Computed values

Au5Sb (R32) by vdW-DF2 → V/N 21.8 Å³/atom
ordered Al0.75In0.25N (Pm-3m) by LDA → V/N 9.4 Å³/atom
Cd2Zn2S3Te (P3m1) by Stillinger-Weber (force field) → V/N 24.2 Å³/atom
SnReS2Se2 (P3m1) by r2SCAN+D3(BJ) → V/N 21.5 Å³/atom